Simulation summary

| Crystal | Symmetry | System | Method | Remark | Result |
|---|---|---|---|---|---|
| diamond cubic Si | #227 | pair made of substitutional Pt and substitutional B, charge 0, spin 1/2, about C3v symmetry, nucleus: Si with 1 B at 2.07 Å and 3 Si at 2.38 to 2.40 Å, 2.07 Å from the atom with the most spin, mean of 3 alike | DD-PBE0 on HSE06 geometries | - | Voronoi spin population of the atom 0.015 electrons |
| 4H-SiC | P63mc | N on C's site next to O on C's site, 4H polytype, charge 0, spin 1/2, on the hexagonal site of C and the quasi-cubic site of C, about Cs symmetry, nucleus: C with 4 Si at 1.86 to 1.89 Å, 4.46 Å from the atom with the most spin, mean of 2 alike | r2SCAN on HSE06 geometries | this charge is never the stable one | Voronoi spin population of the atom 0.009 electrons |
| α-quartz SiO2 | #154 | pair made of an O-site vacancy and Ge incorporated on the Si sublattice, charge +1, spin 1/2, about C1 symmetry, nucleus: Si with 4 O at 1.58 to 1.81 Å, part of the defect, 4.37 Å from the atom with the most spin | r2SCAN on HSE06 geometries | this charge is never the stable one | Voronoi spin population of the atom 0.001 electrons |
| beta-Si3N4 | - | Cr incorporated on the Si sublattice, charge -2, spin 2, about Cs symmetry, nucleus: N with 2 Si at 1.66 Å and 1 Cr at 1.96 Å, 1.96 Å from the atom with the most spin | r2SCAN on HSE06 geometries | - | Voronoi spin population of the atom 0.067 electrons |
| m-HfO2 | - | Li interstitial defect, charge 0, spin 1/2, about C1 symmetry, nucleus: Hf with 7 O at 2.07 to 2.25 Å, 3.22 Å from the atom with the most spin | HSE06 hybrid DFT | this charge is never the stable one | Voronoi spin population of the atom 0.155 electrons; atomic s spin population ρs (PAW sphere) 0.001 electrons; integrated p spin density inside the atomic PAW sphere 0.003 electrons; integrated d spin density inside the atomic PAW sphere 0.128 electrons |